compound, space group, method, result
TlIn2PaCl8, P2/m, r²SCAN+rVV10 shifted to the HSE06 gap, computed onset above band gap 0.24 eV; onset of direct absorption at 10 per μm 2.23 eV; direct absorption at 589 nm 1.5 per μm; efficiency of an ideal solar cell 0.5 μm thick by direct absorption 18.8 %
CsNb(PO4)2, C2/m, r2SCAN meta-GGA, "electrons per atom (filled shells, Cs 5p) 6.0; band centre from the valence band top (filled shells, Cs 5p) -5.18 eV; electrons per atom (filled shells, Nb 4d) 2.5; band centre from the valence band top (filled shells, Nb 4d) -4.73 eV; electrons per atom (filled shells, P 3p) 1.0; band centre from the valence band top (filled shells, P 3p) -4.90 eV"
GdIrGe2, Immm, r2SCAN meta-GGA, "electrons per atom (filled shells, Ge 4s) 1.4; band centre from the Fermi level (filled shells, Ge 4s) -8.97 eV; electrons per atom (filled shells, Ge 4p) 2.7; band centre from the Fermi level (filled shells, Ge 4p) -3.39 eV"
orthorhombic Sc6Co2Sn, No. 71, r2SCAN meta-GGA, resistivity times mean free path along worst axis 66.0 ×10⁻¹⁶ Ω m²; spin polarisation of current 1 %
tetragonal Ca2RuPt3Si4, No. 115, r2SCAN meta-GGA, unscreened plasma energy of free electrons 4.19 eV; least unscreened plasma energy over polarisations 3.08 eV; lowest plasmon 18.06 eV; plasmonic quality −ε1/ε2 at 633 nm 0.19; sunlight absorbed by an opaque piece 41 %; daylight through a 10 nm film 26 %
monoclinic Pd6AuSn2, No. 12, r2SCAN meta-GGA, mean Bader charge (Pd) -0.23 e; mean Bader charge (Au) -0.26 e; mean Bader charge (Sn) 0.83 e
rhombohedral Na3Y3PdO8, No. 166, r2SCAN meta-GGA, field gradient Vzz (Na) -0.78 ×10²¹ V/m²; field gradient's asymmetry (Na) 0.22; quadrupole coupling size (Na) 1.95 MHz; highest NQR line (Na) 0.983 MHz; field gradient Vzz (Y) 12.9 ×10²¹ V/m²; field gradient's asymmetry (Y) 0.10
triclinic C14H13O5P, No. 2, r²SCAN+rVV10, "electrons per atom (filled shells, C 2p) 2.8; band centre from the valence band top (filled shells, C 2p) -4.52 eV; electrons per atom (filled shells, H 1s) 0.6; band centre from the valence band top (filled shells, H 1s) -5.88 eV; electrons per atom (filled shells, P 3p) 1.2; band centre from the valence band top (filled shells, P 3p) -6.55 eV"
hexagonal Sc10RuAl3, No. 194, r2SCAN meta-GGA, interband ε2 (3 eV) 10; interband ε2 (5 eV) 5.6
hexagonal Ta4InSiC2, No. 187, r2SCAN meta-GGA, field gradient Vzz (C) 0.02 ×10²¹ V/m²
tetragonal BiCuOS, No. 129, r²SCAN shifted to the HSE06 gap, refractive index at 589 nm (across c) 3.50; refractive index at 589 nm (along c) 3.54
hexagonal BiNi2Te2, No. 194, r²SCAN+rVV10, width of hyperbolic range 0.00 eV; mean interband ε2 from 800 to 2500 nm 42